Relaxed structures from a DFT study of an O vacancy near the interface of monoclinic HfO2(001) on amorphous SiO2

They can include metastable forms and reference structures, such as a clean host or a free molecule. Learned potentials proposed many of the starting structures, and made any amorphous part.

A reaction's end (H2Hf50O177Si39, charge +2), relaxed in r2SCAN:
268
Lattice="11.4649 0 0 0.1224 11.5557 0 0 0 26.6217" pbc="T T T"
O 10.523 1.858 0.1
O 0.544 4.119 0.08
O 2.938 8.694 0.127
O 7.881 8.788 0.113
O 3.479 11.36 0.111
O 1.262 6.788 0.245
O 6.151 4.235 0.307
O 2.802 2.32 0.507
O 9.647 5.294 0.524
O 0.611 9.329 0.502
Hf 5.595 0.009 0.568
O 7.495 0.172 0.671
H 5.291 7.131 0.863
Hf 10.028 9.016 0.956
H 5.021 9.157 0.961
Hf 3.282 6.743 1.101
Hf 0.798 2.244 1.231
Hf 7.793 4.423 1.211
Hf 9.189 0.757 1.409
Hf 4.742 3.206 1.392
Hf 0.088 5.567 1.599
O 5.62 9.56 1.626
Hf 2.4 10.144 1.582
Hf 6.931 7.872 1.729
O 1.202 0.327 1.79
O 8.305 2.624 1.772
O 3.673 4.907 1.797
O 10.631 7.362 2.017
O 5.466 1.416 2.309
O 7.725 6.12 2.392
O 10.144 10.64 2.413
O 0.907 3.779 2.559
O 3.27 8.335 2.59
O 10.818 1.732 2.735
O 8.561 8.643 2.703
O 6.317 3.974 2.812
O 1.727 6.262 2.764
O 3.874 10.921 2.821
O 3.555 2.84 3.225
O 10.321 5.107 3.223
O 8.184 0.546 3.287
O 1.251 9.734 3.286
O 5.869 7.542 3.411
Hf 0.214 0.001 3.692
Hf 7.162 2.26 3.692
Hf 2.614 4.584 3.74
Hf 9.517 6.956 3.749
Hf 4.785 9.309 3.798
Hf 3.971 1.039 4.045
Hf 8.671 10.294 4.114
Hf 10.86 3.328 4.184
Hf 6.301 5.622 4.202
Hf 1.757 7.926 4.168
O 6.625 10.025 4.33
O 1.941 0.772 4.415
O 8.853 3.033 4.489
O 4.318 5.356 4.489
O 11.232 7.518 4.575
O 5.869 1.296 5.01
O 1.315 3.616 5.111
O 8.214 5.918 5.082
O 10.553 10.543 5.059
O 3.647 8.233 5.167
O 11.151 1.462 5.337
O 6.6 3.773 5.382
O 2.061 6.064 5.399
O 8.955 8.375 5.354
O 4.374 10.7 5.363
O 3.599 2.025 5.903
O 1.359 8.951 5.927
O 8.265 11.26 5.91
O 10.494 4.373 5.953
O 5.947 6.582 6.026
Hf 1.593 1.718 6.318
Hf 6.267 10.946 6.302
Hf 8.477 4.035 6.369
Hf 3.917 6.331 6.409
Hf 10.841 8.608 6.379
Hf 9.898 0.398 6.736
Hf 5.317 2.732 6.739
Hf 0.769 5.048 6.82
Hf 7.691 7.331 6.801
Hf 3.101 9.639 6.788
O 2.138 11.429 7.047
O 8.958 2.214 7.115
O 4.372 4.517 7.144
O 6.697 9.104 7.059
O 11.32 6.845 7.239
O 6.201 1.013 7.639
O 1.651 3.327 7.716
O 10.879 10.253 7.652
O 8.57 5.633 7.752
O 3.998 7.929 7.771
O 0.089 1.267 7.947
O 4.777 10.494 7.937
O 7.013 3.6 7.995
O 2.441 5.891 8.04
O 9.341 8.177 8.02
O 8.818 0.062 8.511
O 4.282 2.415 8.541
O 2 9.281 8.518
O 11.151 4.691 8.619
O 6.665 7.018 8.666
Hf 7.908 1.856 8.925
Hf 1.081 11.101 8.906
Hf 3.323 4.191 9.004
Hf 5.66 8.79 8.961
Hf 10.224 6.502 9.091
Hf 4.692 0.578 9.306
Hf 0.155 2.877 9.396
Hf 9.375 9.808 9.382
Hf 7.094 5.19 9.459
Hf 2.491 7.535 9.49
O 2.698 0.24 9.671
O 7.383 9.526 9.711
O 9.63 2.423 9.861
O 5.091 4.875 9.864
O 0.525 7.076 9.931
O 6.586 0.83 10.248
O 11.261 10.116 10.212
O 2.025 3.164 10.308
O 8.969 5.361 10.391
O 4.438 7.722 10.394
O 0.453 0.98 10.549
O 7.33 3.279 10.54
O 5.13 10.22 10.518
O 2.832 5.594 10.645
O 9.684 7.916 10.713
O 4.311 1.602 11.075
O 2.115 8.82 11.117
O 8.963 10.945 11.13
O 11.249 3.846 11.262
O 6.716 6.092 11.512
Hf 2.304 1.198 11.554
Hf 9.21 3.608 11.611
Hf 7.052 10.454 11.613
Hf 4.706 5.899 11.659
Hf 0.11 8.236 11.729
Hf 6.124 2.182 11.811
Hf 3.862 9.452 11.925
Hf 10.745 11.524 11.85
Hf 1.549 4.581 12.059
O 3.024 11.127 12.35
Hf 8.401 7.018 12.402
O 7.509 8.745 12.356
O 5 3.841 12.491
O 1.461 6.862 12.584
O 10.982 9.816 12.714
O 9.634 1.652 12.793
O 7.213 0.657 12.878
O 2.535 2.877 12.858
O 4.013 7.682 13.004
O 0.702 0.649 13.138
O 7.602 3.061 13.054
O 9.342 4.93 13.095
O 5.459 10.5 13.091
O 10.475 7.058 13.162
O 3.278 5.375 13.285
O 4.771 1.58 13.612
Si 3.993 3.088 13.562
Si 2.714 6.871 13.61
Si 8.248 1.695 13.66
O 0.459 4.763 13.663
Si 10.576 5.577 13.952
Si 5.034 0.032 14.262
O 1.6 9.821 14.259
O 8.067 6.934 14.363
Si 0.844 11.294 14.472
O 10.794 11.043 15.044
O 3.892 3.524 15.064
O 2.296 7.403 15.078
O 3.935 10.993 15.092
O 8.21 1.672 15.278
O 6.145 0.249 15.397
O 10.399 5.408 15.547
Si 1.59 8.796 15.537
O 8.939 9.145 15.516
O 1.546 0.425 15.703
Si 8.216 7.694 15.768
O 11.496 8.637 15.91
Si 10.336 9.788 15.984
Si 6.895 1.392 16.246
Si 2.905 11.114 16.319
O 6.004 2.748 16.427
O 6.752 7.882 16.398
Si 4.613 3.595 16.498
O 2.406 9.602 16.697
O 4.795 5.17 16.786
O 9.031 6.943 16.979
Si 10.251 5.89 17.084
O 3.531 2.981 17.516
O 10.233 10.325 17.487
O 3.428 0.324 17.571
O 0.151 6.606 17.578
O 4.558 7.735 17.636
O 7.216 0.799 17.712
Si 6.063 8.354 17.765
O 6.297 9.941 17.843
Si 4.201 6.172 17.92
O 2.621 5.998 18.093
O 10.008 4.718 18.219
Si 3.074 1.699 18.366
O 1.497 1.705 18.68
Si 7.033 11.092 18.712
Si 1.215 6.381 18.767
Si 10.065 10.582 19.059
O 6.639 7.752 19.175
O 4.963 5.713 19.273
O 10.737 0.373 19.445
O 8.467 10.673 19.363
O 1.371 7.722 19.642
O 3.969 1.744 19.694
Si 10.72 4.395 19.672
O 0.67 5.186 19.709
Si 0.378 1.477 19.833
O 10.765 9.38 19.903
O 5.956 11.395 19.88
O 11.01 2.844 19.973
Si 6.139 6.492 20.049
O 7.391 5.523 20.317
Si 0.748 8.931 20.482
O 1.832 10.148 20.455
Si 4.824 0.804 20.677
O 9.812 4.886 20.927
O 1.182 1.027 21.197
O 5.837 1.755 21.495
Si 8.344 5.059 21.53
O 5.483 6.874 21.5
O 3.689 0.021 21.57
Si 2.207 11.271 21.574
O 5.173 4.236 21.981
O 0.567 8.502 22.049
O 7.731 3.654 22.126
Si 6.234 3.055 22.329
Si 5.041 5.745 22.566
O 8.34 6.223 22.696
O 1.73 10.646 23.027
O 3.589 5.94 23.202
Si 0.784 9.356 23.394
O 6.039 5.809 23.848
O 6.064 2.531 23.873
Si 7.411 6.613 23.969
O 10.822 9.81 23.999
O 7.098 8.173 24.249
O 10.145 0.718 24.342
O 11.362 2.993 24.42
O 1.755 4.845 24.477
O 8.309 10.405 24.521
O 3.551 1.456 24.596
Si 3.292 5.271 24.649
O 1.401 8.426 24.587
O 10.705 5.482 24.761
Si 9.837 10.775 24.804
Si 4.816 2.48 24.858
O 4.141 3.923 24.977
Si 0.376 4.39 25.079
Si 11.131 1.623 25.198
O 8.137 6.051 25.323
Si 7.27 9.415 25.278
O 1.144 1.044 25.688
O 5.951 10.241 25.684
Si 9.683 6.208 25.765
O 3.612 6.243 25.863
Si 2.769 1.109 25.972
O 10.159 7.71 26.019
Si 1.448 8.277 26.177
O 5.288 1.879 26.328
O 9.988 10.773 26.436

A reaction's end (H2Hf50O177Si39, charge +2), relaxed in r2SCAN:
268
Lattice="11.4649 0 0 0.1224 11.5557 0 0 0 26.6217" pbc="T T T"
O 10.533 1.851 0.101
O 0.525 4.114 0.112
O 2.881 8.652 0.105
O 7.949 8.814 0.065
O 3.49 11.357 0.109
H 5.95 6.525 0.21
O 1.203 6.775 0.235
O 6.173 4.356 0.366
O 2.807 2.329 0.535
O 9.631 5.321 0.489
O 0.598 9.348 0.49
O 7.472 0.194 0.66
Hf 5.693 11.416 0.682
Hf 10.046 9.041 0.947
Hf 0.798 2.229 1.246
Hf 3.076 6.75 1.165
Hf 7.824 4.462 1.275
Hf 9.156 0.764 1.398
Hf 4.758 3.214 1.415
Hf 11.476 5.534 1.619
Hf 2.418 10.133 1.552
Hf 6.977 8.035 1.724
O 1.209 0.314 1.785
O 8.309 2.636 1.79
O 3.687 4.949 1.833
O 5.822 9.627 1.806
O 10.599 7.357 2.017
O 5.467 1.43 2.366
O 7.746 6.168 2.427
O 10.141 10.647 2.402
O 0.883 3.775 2.578
O 3.241 8.325 2.56
O 10.818 1.717 2.741
O 8.565 8.666 2.719
O 6.322 3.975 2.837
O 1.67 6.254 2.757
O 3.893 10.918 2.781
O 3.536 2.838 3.215
O 10.259 5.077 3.211
O 5.718 7.434 3.224
O 8.156 0.531 3.283
O 1.253 9.729 3.267
Hf 7.15 2.252 3.711
Hf 2.611 4.574 3.746
Hf 4.828 9.305 3.738
Hf 0.341 11.546 3.682
Hf 9.491 6.949 3.758
Hf 3.978 1.034 4.045
Hf 8.671 10.31 4.138
Hf 10.856 3.305 4.198
Hf 6.287 5.64 4.176
Hf 1.745 7.939 4.178
O 1.945 0.764 4.409
O 6.65 9.923 4.43
O 8.854 3.005 4.509
O 4.314 5.309 4.52
O 11.226 7.504 4.577
O 5.87 1.281 5.031
O 1.312 3.61 5.119
O 8.195 5.912 5.089
O 3.641 8.235 5.137
O 10.55 10.541 5.056
O 11.156 1.457 5.342
O 4.383 10.698 5.335
O 6.6 3.767 5.394
O 2.057 6.064 5.392
O 8.957 8.365 5.361
O 3.6 2.038 5.893
O 10.489 4.384 5.945
O 1.351 8.961 5.919
O 8.263 11.284 5.915
O 5.934 6.652 5.967
Hf 1.599 1.714 6.317
Hf 6.26 10.933 6.315
Hf 8.472 4.031 6.372
Hf 3.916 6.332 6.397
Hf 10.836 8.599 6.382
Hf 9.901 0.4 6.745
Hf 5.318 2.733 6.745
Hf 0.766 5.043 6.82
Hf 7.683 7.33 6.804
Hf 3.11 9.637 6.766
O 2.147 11.426 7.043
O 8.972 2.219 7.134
O 6.723 9.115 7.105
O 4.398 4.535 7.162
O 11.323 6.843 7.243
O 10.877 10.249 7.65
O 6.199 1.015 7.653
O 1.651 3.326 7.716
O 8.563 5.634 7.752
O 4 7.934 7.757
O 0.096 1.26 7.95
O 4.773 10.493 7.93
O 7.015 3.595 8.003
O 2.439 5.891 8.034
O 9.341 8.171 8.024
O 8.813 0.055 8.514
O 4.269 2.412 8.538
O 2 9.276 8.502
O 11.145 4.684 8.615
O 6.64 7.002 8.652
Hf 7.908 1.851 8.932
Hf 1.087 11.092 8.902
Hf 3.322 4.195 9.003
Hf 5.659 8.788 8.964
Hf 10.222 6.497 9.092
Hf 4.692 0.58 9.308
Hf 0.155 2.873 9.397
Hf 9.37 9.803 9.385
Hf 7.09 5.186 9.461
Hf 2.486 7.537 9.481
O 2.699 0.234 9.673
O 7.382 9.505 9.733
O 9.632 2.412 9.873
O 5.089 4.862 9.877
O 0.523 7.073 9.929
O 11.257 10.113 10.208
O 6.584 0.827 10.257
O 2.022 3.163 10.309
O 8.966 5.354 10.386
O 4.431 7.718 10.389
O 0.455 0.977 10.549
O 7.33 3.275 10.546
O 5.128 10.22 10.517
O 2.829 5.594 10.643
O 9.682 7.912 10.714
O 4.309 1.605 11.075
O 2.11 8.825 11.106
O 8.96 10.946 11.132
O 11.248 3.847 11.261
O 6.713 6.1 11.508
Hf 2.303 1.199 11.554
Hf 9.209 3.604 11.614
Hf 7.05 10.453 11.62
Hf 4.702 5.898 11.658
Hf 0.106 8.238 11.725
Hf 6.122 2.181 11.817
Hf 10.744 11.527 11.848
Hf 3.855 9.454 11.92
Hf 1.548 4.581 12.056
Hf 8.395 7.02 12.408
O 7.517 8.752 12.376
O 3.02 11.128 12.352
O 5 3.843 12.498
O 1.456 6.867 12.58
O 10.985 9.819 12.709
O 9.633 1.651 12.798
O 7.211 0.656 12.884
O 2.534 2.879 12.859
O 4.008 7.687 13.001
O 0.7 0.652 13.139
O 7.601 3.061 13.06
O 9.339 4.935 13.09
O 5.453 10.501 13.092
O 10.468 7.065 13.165
O 3.274 5.379 13.283
O 4.768 1.581 13.616
Si 3.991 3.09 13.566
Si 2.709 6.875 13.607
Si 8.247 1.694 13.665
O 0.457 4.768 13.66
Si 10.574 5.582 13.946
Si 5.028 0.031 14.264
O 1.597 9.824 14.259
O 8.041 6.924 14.365
Si 0.839 11.296 14.472
O 10.786 11.042 15.036
O 3.889 3.529 15.068
O 2.291 7.406 15.076
O 3.928 10.998 15.095
O 8.206 1.668 15.283
O 6.141 0.243 15.399
O 10.392 5.414 15.539
Si 1.586 8.799 15.536
O 8.935 9.131 15.501
O 1.536 0.425 15.708
Si 8.194 7.692 15.765
O 11.492 8.639 15.908
Si 10.326 9.784 15.972
Si 6.891 1.387 16.25
Si 2.897 11.116 16.323
O 6 2.743 16.429
O 6.737 7.906 16.401
Si 4.611 3.593 16.502
O 2.4 9.603 16.698
O 4.797 5.167 16.799
O 8.998 6.929 16.976
Si 10.226 5.887 17.075
O 3.529 2.978 17.519
O 10.206 10.325 17.472
O 3.422 0.322 17.576
O 0.11 6.621 17.585
O 4.537 7.732 17.628
O 7.207 0.792 17.715
Si 6.04 8.353 17.772
Si 4.169 6.172 17.913
O 6.266 9.941 17.877
O 2.585 5.996 18.046
O 9.996 4.696 18.191
Si 3.071 1.698 18.372
O 1.492 1.704 18.679
Si 7.021 11.094 18.727
Si 1.192 6.377 18.751
Si 10.052 10.575 19.046
O 6.605 7.731 19.178
O 4.887 5.723 19.293
O 10.732 0.363 19.431
O 8.458 10.667 19.366
Si 10.704 4.381 19.646
O 1.37 7.709 19.636
O 3.962 1.748 19.703
O 0.653 5.174 19.689
Si 0.368 1.469 19.824
O 10.759 9.368 19.876
O 5.965 11.421 19.905
O 10.995 2.833 19.961
Si 6.09 6.475 20.051
O 7.329 5.479 20.287
O 1.822 10.139 20.444
Si 0.738 8.923 20.463
Si 4.813 0.815 20.697
O 9.779 4.879 20.883
O 1.167 1.018 21.189
O 5.799 1.766 21.545
Si 8.314 5.054 21.49
O 5.463 6.863 21.514
O 3.673 0.015 21.57
Si 2.192 11.263 21.565
O 0.54 8.496 22.029
O 7.719 3.664 22.135
O 5.159 4.24 22.061
Si 6.229 3.057 22.379
Si 5.047 5.76 22.616
O 8.331 6.264 22.608
O 1.709 10.636 23.015
O 3.62 5.969 23.306
Si 0.752 9.353 23.371
O 6.112 2.532 23.927
O 6.078 5.862 23.868
Si 7.454 6.671 23.908
O 10.791 9.814 23.974
O 7.136 8.228 24.201
O 10.187 0.736 24.325
O 11.394 3.006 24.431
O 8.299 10.483 24.497
O 3.598 1.486 24.631
O 1.831 4.814 24.579
O 1.36 8.412 24.561
Si 3.359 5.271 24.747
O 10.773 5.503 24.758
Si 9.837 10.807 24.785
Si 4.881 2.477 24.938
O 4.231 3.939 25.061
Si 0.413 4.391 25.108
Si 11.16 1.633 25.203
O 8.208 6.116 25.237
Si 7.293 9.46 25.248
O 1.173 1.058 25.696
Si 9.729 6.242 25.73
O 5.955 10.214 25.707
Si 2.799 1.129 25.992
O 3.665 6.243 25.975
O 10.234 7.732 26.004
Si 1.385 8.275 26.148
O 5.314 1.887 26.416
O 9.984 10.788 26.416
H 5.782 7.236 26.596

A reaction's end (H2Hf50O177Si39, charge +2), relaxed in HSE06:
268
Lattice="11.4649 0 0 0.1224 11.5557 0 0 0 26.6217" pbc="T T T"
O 10.522 1.843 0.104
O 0.53 4.105 0.097
O 2.9 8.675 0.114
O 7.92 8.781 0.076
O 3.495 11.361 0.117
O 6.195 4.415 0.242
O 1.27 6.767 0.243
O 2.797 2.319 0.536
O 9.661 5.314 0.497
O 0.597 9.324 0.511
O 7.464 0.255 0.629
Hf 5.704 11.405 0.662
H 5.324 7.088 0.859
Hf 10.016 9.021 0.966
Hf 3.307 6.784 1.111
Hf 0.781 2.235 1.247
Hf 7.896 4.511 1.266
Hf 9.15 0.769 1.396
Hf 4.668 3.152 1.466
Hf 0.11 5.578 1.611
Hf 2.413 10.127 1.572
Hf 6.842 8.025 1.704
O 1.208 0.327 1.788
O 8.335 2.693 1.767
O 3.684 4.917 1.802
O 5.843 9.7 1.855
O 10.634 7.357 2.01
O 5.448 1.428 2.378
O 7.735 6.159 2.42
O 10.125 10.666 2.4
O 0.903 3.792 2.569
O 3.272 8.359 2.585
O 10.82 1.737 2.735
O 6.312 3.987 2.731
O 8.574 8.651 2.696
O 1.743 6.275 2.762
O 3.867 10.936 2.806
O 3.522 2.833 3.204
O 10.283 5.097 3.183
O 8.149 0.56 3.266
O 1.248 9.741 3.271
O 5.837 7.535 3.402
Hf 0.215 0.001 3.679
Hf 7.141 2.275 3.689
Hf 2.608 4.604 3.746
Hf 9.498 6.972 3.733
Hf 4.831 9.341 3.772
Hf 3.968 1.026 4.071
Hf 8.663 10.308 4.116
Hf 10.852 3.335 4.184
Hf 6.301 5.653 4.18
Hf 1.761 7.948 4.17
O 1.937 0.777 4.42
O 6.652 9.999 4.444
O 8.846 3.036 4.485
O 4.322 5.344 4.49
O 11.232 7.525 4.567
O 5.869 1.316 5.031
O 10.545 10.558 5.045
O 1.307 3.634 5.112
O 8.207 5.931 5.08
O 3.645 8.256 5.16
O 11.155 1.474 5.333
O 6.598 3.782 5.346
O 8.963 8.383 5.35
O 2.07 6.073 5.388
O 4.388 10.727 5.353
O 3.594 2.055 5.89
O 10.489 4.394 5.935
O 1.358 8.971 5.918
O 8.276 11.298 5.906
O 5.949 6.607 6.002
Hf 1.593 1.732 6.313
Hf 6.284 10.953 6.318
Hf 8.475 4.05 6.352
Hf 3.927 6.35 6.395
Hf 10.845 8.617 6.366
Hf 9.901 0.417 6.734
Hf 5.319 2.752 6.736
Hf 0.767 5.062 6.816
Hf 7.692 7.345 6.799
Hf 3.108 9.654 6.777
O 2.146 11.444 7.045
O 8.967 2.234 7.119
O 4.381 4.538 7.145
O 6.718 9.121 7.096
O 11.322 6.857 7.236
O 10.877 10.267 7.642
O 6.2 1.037 7.651
O 1.648 3.343 7.713
O 8.564 5.647 7.742
O 3.999 7.946 7.763
O 0.1 1.276 7.944
O 4.785 10.504 7.933
O 7.014 3.613 7.974
O 2.445 5.902 8.026
O 9.349 8.184 8.016
O 8.817 0.072 8.506
O 4.275 2.425 8.527
O 2.006 9.294 8.506
O 11.15 4.699 8.603
O 6.659 7.023 8.652
Hf 7.907 1.865 8.913
Hf 1.087 11.109 8.896
Hf 3.324 4.203 8.991
Hf 5.665 8.799 8.959
Hf 10.226 6.508 9.081
Hf 4.692 0.591 9.303
Hf 0.154 2.888 9.392
Hf 7.093 5.2 9.449
Hf 9.373 9.819 9.379
Hf 2.486 7.545 9.479
O 2.7 0.257 9.667
O 7.385 9.528 9.727
O 9.633 2.43 9.859
O 5.092 4.883 9.861
O 0.525 7.084 9.926
O 6.582 0.845 10.25
O 11.255 10.136 10.2
O 2.022 3.182 10.307
O 8.966 5.362 10.369
O 4.431 7.736 10.385
O 7.334 3.287 10.524
O 5.134 10.229 10.515
O 0.462 0.993 10.55
O 2.837 5.605 10.632
O 9.692 7.916 10.711
O 4.311 1.621 11.064
O 2.112 8.819 11.106
O 8.967 10.949 11.129
O 11.248 3.863 11.245
Hf 2.313 1.212 11.548
O 6.718 6.112 11.496
Hf 9.213 3.616 11.593
Hf 4.709 5.914 11.641
Hf 7.057 10.462 11.614
Hf 0.11 8.238 11.722
Hf 6.123 2.198 11.805
Hf 10.752 11.53 11.845
Hf 3.857 9.462 11.913
Hf 1.55 4.592 12.046
O 3.013 11.131 12.332
Hf 8.395 7.031 12.414
O 7.511 8.759 12.371
O 5.008 3.861 12.485
O 1.459 6.859 12.577
O 11.001 9.824 12.701
O 9.63 1.653 12.787
O 7.205 0.672 12.874
O 2.544 2.893 12.857
O 7.612 3.068 13.036
O 4.008 7.685 12.986
O 9.334 4.949 13.072
O 5.448 10.519 13.084
O 0.691 0.643 13.154
O 10.471 7.066 13.169
O 3.279 5.377 13.27
O 4.78 1.609 13.598
Si 8.247 1.704 13.649
Si 4 3.121 13.558
O 0.45 4.766 13.643
Si 2.715 6.872 13.595
Si 10.57 5.576 13.937
Si 5.032 0.061 14.245
O 1.601 9.818 14.263
O 8.046 6.923 14.371
Si 0.824 11.276 14.477
O 3.927 3.55 15.065
O 2.31 7.404 15.063
O 10.78 11.005 15.052
O 3.915 11.066 15.073
O 8.202 1.679 15.267
O 6.141 0.256 15.384
O 10.395 5.38 15.529
Si 1.616 8.796 15.537
O 8.967 9.083 15.553
O 1.507 0.4 15.725
Si 8.21 7.652 15.787
O 11.537 8.634 15.95
Si 10.352 9.755 16.007
Si 6.898 1.386 16.241
Si 2.898 11.123 16.31
O 6.011 2.738 16.447
O 6.758 7.869 16.431
Si 4.624 3.587 16.511
O 2.458 9.593 16.676
O 4.804 5.152 16.842
O 9.001 6.859 16.985
Si 10.237 5.829 17.072
O 3.534 2.958 17.509
O 10.232 10.3 17.504
O 3.41 0.315 17.576
O 0.121 6.56 17.578
O 7.218 0.77 17.697
O 4.562 7.712 17.665
Si 6.066 8.324 17.799
O 6.302 9.908 17.894
Si 4.18 6.159 17.952
O 2.597 5.994 18.088
O 10.014 4.643 18.195
Si 3.077 1.689 18.374
O 1.504 1.708 18.699
Si 7.04 11.084 18.721
Si 1.186 6.351 18.764
Si 10.065 10.569 19.07
O 6.633 7.7 19.203
O 4.895 5.713 19.332
O 10.751 0.354 19.44
O 8.472 10.68 19.377
O 1.325 7.686 19.646
O 3.976 1.731 19.699
Si 10.712 4.349 19.657
O 0.653 5.149 19.703
Si 0.385 1.452 19.842
O 10.749 9.37 19.926
O 5.975 11.412 19.889
O 11.01 2.811 19.996
Si 6.116 6.449 20.074
O 7.339 5.434 20.303
Si 0.726 8.899 20.493
O 1.825 10.099 20.461
Si 4.818 0.787 20.687
O 9.782 4.849 20.89
O 1.185 0.984 21.198
Si 8.321 5.005 21.503
O 5.514 6.832 21.549
O 5.801 1.723 21.555
Si 2.204 11.226 21.57
O 3.805 11.536 21.554
O 7.736 3.608 22.144
O 5.194 4.202 22.062
O 0.546 8.473 22.058
Si 6.245 3.008 22.381
Si 5.064 5.716 22.618
O 8.318 6.201 22.637
O 1.73 10.608 23.023
O 3.609 5.906 23.243
Si 0.769 9.334 23.396
O 6.102 2.494 23.933
O 6.068 5.811 23.906
Si 7.447 6.628 23.929
O 10.811 9.81 23.989
O 7.133 8.181 24.21
O 10.163 0.712 24.343
O 11.336 2.992 24.433
O 1.816 4.723 24.517
O 8.305 10.42 24.497
O 3.574 1.471 24.636
O 1.369 8.407 24.593
Si 3.32 5.234 24.687
O 10.781 5.503 24.761
Si 9.832 10.775 24.798
Si 4.858 2.444 24.928
O 4.254 3.934 25.035
Si 0.397 4.366 25.098
Si 11.134 1.618 25.208
O 8.204 6.06 25.261
Si 7.288 9.414 25.26
O 1.159 1.069 25.698
Si 9.736 6.232 25.736
O 5.964 10.201 25.704
O 3.641 6.218 25.884
Si 2.78 1.114 26.001
H 5.934 4.766 26.001
O 10.207 7.722 26.011
Si 1.409 8.262 26.183
O 5.29 1.914 26.424
O 9.966 10.768 26.428
